LDA predicts that Sn3Ge8Si (P3m1, no. 156) has an energy of formation of 0.08 eV/atom.
optB88-vdW predicts that ZnCd4S5 (R3m, no. 160) has a volume of 25.1 Å³/atom.
r²SCAN predicts that AgCaSb (P63mc, no. 186) has a lowest optical phonon at the zone centre (negative if imaginary) of 63.03 cm⁻¹.
PBEsol gives MgMoN2 (P63/mmc) a theoretical band gap of 0.73 eV.